Compound  Symmetry  Case  Functional  Remark  Result
4H-silicon carbide  -  Au interstitial  DD-RSH-CAM  a lower state may be missing; spin-orbit coupling matters here, and is left out; less sure for a partly filled d or f shell; this method missed its lab check  trap level E$_t$ − E$_v$ (+/−) 2.42 eV; trap depth E$_c$ − E$_t$ (+/−) 0.91 eV
vacancy of Hf beside a vacancy of S in free-standing monolayer 1T-HfS2  -  -  r²SCAN+rVV10 + SOC  one charge is never the lowest in HSE06 (negative U); such values missed their lab check  trap level E$_t$ − E$_v$ (0/−) 1.37 eV; trap depth E$_c$ − E$_t$ (0/−) 0.19 eV; absolute (0/-1) transition level (vacuum level = 0) -5.27 eV; trap level E$_t$ − E$_v$ (−/2−) 0.96 eV; trap depth E$_c$ − E$_t$ (−/2−) 0.60 eV; absolute (-1/-2) transition level (vacuum level = 0) -5.68 eV
2H-tungsten diselenide  -  Nb replacing W  HSE06  may be too deep; less sure for a partly filled d or f shell; this method missed its lab check  trap level E$_t$ − E$_v$ (0/−) 0.16 eV; trap depth E$_c$ − E$_t$ (0/−) 1.35 eV
rutile titania  P4$_2$/mnm  W replacing Ti  r²SCAN with HSE06 band edges  spin-orbit coupling matters here, and is left out; less sure for a partly filled d or f shell; the host's gap is unsure  trap level E$_t$ − E$_v$ (2+/0) 2.89 eV; trap depth E$_c$ − E$_t$ (2+/0) 0.49 eV
Ge (germanium)  -  Ta interstitial  r²SCAN with HSE06 band edges  an unsure finite-size correction; a lower state may be missing; spin-orbit coupling matters here, and is left out; less sure for a partly filled d or f shell; this method missed its lab check  trap level E$_t$ − E$_v$ (+/0) 0.52 eV; trap depth E$_c$ − E$_t$ (+/0) 0.24 eV
ordered Hf$_{0.5}$Zr$_{0.5}$O$_2$  Pc  Ga replacing Hf, μ$_{tot}$(q = 0) = 1 μB, μ$_{tot}$(q = -1) = 0 μB  HSE06  the same atoms are lower as another defect  trap level E$_t$ − E$_v$ (0/−) 0.87 eV; trap depth E$_c$ − E$_t$ (0/−) 4.74 eV
zinc-blende GaSb  F-43m  Ge on Ga's site  r²SCAN+rVV10 with HSE06 band edges  an unsure finite-size correction; spin-orbit coupling matters here, and is left out; this method missed its lab check  trap level E$_t$ − E$_v$ (+/0) 0.86 eV; trap depth E$_c$ − E$_t$ (+/0) 0.02 eV
an adatom of Ti on free-standing monolayer SnO  -  -  HSE06  the defect holds the carrier little better than the perfect sheet does; the same atoms are lower as another defect; one charge is never the lowest in HSE06 (negative U); such values missed their lab check  trap level E$_t$ − E$_v$ (0/−) 4.28 eV; trap depth E$_c$ − E$_t$ (0/−) -0.29 eV; absolute (0/-1) transition level (vacuum level = 0) -1.82 eV
2H-molybdenum disulphide  -  Ce replacing Mo  HSE06  less sure for a partly filled d or f shell; not checked against measurements  trap level E$_t$ − E$_v$ (−/2−) 0.72 eV; trap depth E$_c$ − E$_t$ (−/2−) 0.73 eV
ZnInGaO$_4$ (indium gallium zinc oxide)  R3m  Be replacing In  G0W0@r²SCAN + r²SCAN relaxation energies  a charge may not be stable; the host's gap may be too narrow; the carriers probably lie mostly on the host's atoms; not converged with the cell's size; not checked against measurements  trap level E$_t$ − E$_v$ (2+/+) 0.87 eV
alpha-quartz silicon dioxide  P3$_2$21  Os replacing Si, spin magnetic moments of 2 and 3 μB in charge states 0 and -1, respectively, metastable in charge state 0  DD-r²SCAN  -  trap level E$_t$ − E$_v$ (0/−) 5.99 eV; trap depth E$_c$ − E$_t$ (0/−) 4.59 eV
Se on Ge's site in free-standing monolayer GeSe (puckered)  -  -  dielectric-dependent range-separated hybrid r²SCAN  the same atoms are lower as another defect; such values missed their lab check  trap level E$_t$ − E$_v$ (+/0) 0.30 eV; trap depth E$_c$ − E$_t$ (+/0) 2.36 eV; absolute (+1/0) transition level (vacuum level = 0) -5.22 eV; trap level E$_t$ − E$_v$ (0/−) 1.28 eV; trap depth E$_c$ − E$_t$ (0/−) 1.38 eV; absolute (0/-1) transition level (vacuum level = 0) -4.24 eV